Computed values

| compound | space group | method | result |
|---|---|---|---|
| ScFeC | P42/mmc | r²SCAN | spin polarisation of a current along its best direction 0.0 %; largest altermagnetic splitting 0.00 eV; mean altermagnetic splitting 0.000 eV; lead of the best altermagnetic order over the best other -96.2 meV per magnetic atom |
| Fe2SiO4 | R3m | r²SCAN | spin polarisation of a current along its best direction 0.0 %; largest altermagnetic splitting 0.00 eV; mean altermagnetic splitting 0.000 eV; lead of the best altermagnetic order over the best other -76.2 meV per magnetic atom |
| Mg2ScCr3O8 | C2 | r2SCAN+U | spin polarisation of a current along its best direction 0.0 %; largest altermagnetic splitting 0.00 eV; mean altermagnetic splitting 0.000 eV; lead of the best altermagnetic order over the best other -1.2 meV per magnetic atom |
| LiV2O4 | Cm | r2SCAN+U | spin polarisation of a current along its best direction 0.0 %; largest altermagnetic splitting 0.00 eV; mean altermagnetic splitting 0.000 eV; lead of the best altermagnetic order over the best other -86.7 meV per magnetic atom |
| ZrFeSi | Pnma | r²SCAN | spin polarisation of a current along its best direction 0.0 %; largest altermagnetic splitting 0.00 eV; mean altermagnetic splitting 0.000 eV; lead of the best altermagnetic order over the best other -26.3 meV per magnetic atom |
| MnCrCl4 | Fdd2 | r2SCAN+U | spin polarisation of a current along its best direction 0.0 %; largest altermagnetic splitting 0.00 eV; mean altermagnetic splitting 0.000 eV; lead of the best altermagnetic order over the best other -1.6 meV per magnetic atom |
| BaMn2Sb2 | I4/mmm | r2SCAN+rVV10 | spin polarisation of a current along its best direction 0.0 %; largest altermagnetic splitting 0.00 eV; mean altermagnetic splitting 0.000 eV |
| CrOsO4 | P21/c | r2SCAN+U | spin polarisation of a current along its best direction 58 %; largest altermagnetic splitting 0.57 eV; mean altermagnetic splitting 0.070 eV; lead of the best altermagnetic order over the best other 42.8 meV per magnetic atom |
| KCuMnS2 | P42/mmc | r²SCAN | spin polarisation of a current along its best direction 0.0 %; largest altermagnetic splitting 0.00 eV; mean altermagnetic splitting 0.000 eV |
| VO(OH) | Pc | r2SCAN+U | spin polarisation of a current along its best direction 0.0 %; largest altermagnetic splitting 0.00 eV; mean altermagnetic splitting 0.000 eV; lead of the best altermagnetic order over the best other -34.7 meV per magnetic atom |
| NaSr2OsO6 | P21/c | r²SCAN | spin polarisation of a current along its best direction 0.0 %; largest altermagnetic splitting 0.00 eV; mean altermagnetic splitting 0.000 eV; lead of the best altermagnetic order over the best other -15.7 meV per magnetic atom |
| Ca2PtRhO6 | P21/m | r²SCAN | spin polarisation of a current along its best direction 0.0 %; largest altermagnetic splitting 0.00 eV; mean altermagnetic splitting 0.000 eV; lead of the best altermagnetic order over the best other -5.5 meV per magnetic atom |
| Ca2Fe7O11 | C2/m | r2SCAN+U | spin polarisation of a current along its best direction 0.0 %; largest altermagnetic splitting 0.00 eV; mean altermagnetic splitting 0.000 eV |
| Y2CoRuO6 | P21/c | r²SCAN | spin polarisation of a current along its best direction 0.0 %; largest altermagnetic splitting 0.00 eV; mean altermagnetic splitting 0.000 eV; lead of the best altermagnetic order over the best other -44.0 meV per magnetic atom |
| 3R-NbS2 | - | r2SCAN+rVV10 | spin polarisation of a current along its best direction 0.0 %; largest altermagnetic splitting 0.00 eV; mean altermagnetic splitting 0.000 eV |
| LiMnF4 | P21/c | r²SCAN | spin polarisation of a current along its best direction 0.0 %; largest altermagnetic splitting 0.00 eV; mean altermagnetic splitting 0.000 eV; lead of the best altermagnetic order over the best other -0.3 meV per magnetic atom |